* Ge2 Ir1 Mg2 Ni1 (space group Ibam, no. 72): r²SCAN bare intraband plasma frequency ħω_p 3.58 eV, lowest bare plasma energy over all polarisations 3.10 eV, lowest plasmon frequency 17.71 eV, solar energy absorption of an opaque layer 46 %, luminous transmittance of a 10 nm thick film 34 %, bandwidth of hyperbolic dispersion 0.00 eV
* Zr2Ni2As3 (space group C2/m): r²SCAN mean net atomic charge of Zr from Bader analysis 1.65 e, mean net atomic charge of Ni from Bader analysis -0.08 e, mean net atomic charge of As from Bader analysis -1.04 e
* Ni1 Sr6 Zn1 (space group Amm2, no. 38): r²SCAN (remark: elastically unstable) density ρ 3.00 g/cm3
* Al4 Nb1 Y1 (space group F4̄3m, no. 216): r²SCAN electric field gradient V_zz at Y 0.00 ×10²¹ V/m², electric field gradient V_zz at Nb 0.00 ×10²¹ V/m², electric field gradient V_zz at Al 0.55 ×10²¹ V/m², asymmetry parameter of the electric field gradient at Al 0.00, Al quadrupolar coupling constant C_Q (absolute value) 1.95 MHz, frequency of the uppermost Al NQR line 0.586 MHz
* K4 Mg1 O12 Pu3 (space group Im3̄m, no. 229): r²SCAN valence-band effective DOS at 300 K 3.1e+19 cm^-3, energy separation to the next valence band of the same spin 0.28 eV, E_VBM − E_VBM(opposite spin) 1.46 eV
* Cl4 Cs1 (space group P2₁/c, no. 14): r2SCAN+rVV10 electric field gradient V_zz at Cs 2.37 ×10²¹ V/m², asymmetry parameter of the electric field gradient at Cs 0.59, Cs quadrupolar coupling constant C_Q (absolute value) 0.196 MHz, frequency of the uppermost Cs NQR line 0.041 MHz
* Ba4 Mn2 O7 (space group Cmce, no. 64): r2SCAN+U shifted to the HSE06 gap lowest photon energy with direct absorption coefficient α_dir ≥ 1 μm⁻¹ 3.20 eV, calculated offset of the absorption onset above the band gap 0.02 eV, lowest photon energy with direct absorption coefficient α_dir ≥ 10 μm⁻¹ 3.29 eV, direct absorption coefficient at 589 nm 0.00 per μm, ideal solar cell efficiency for a 0.5 μm thick absorber with direct absorption only 2.8 %
* Ca1 Cd1 O2 (space group P4/mmm, no. 123): r²SCAN in-plane (ab) hole effective mass 1.7 m₀, effective mass of holes in the c direction 0.46 m₀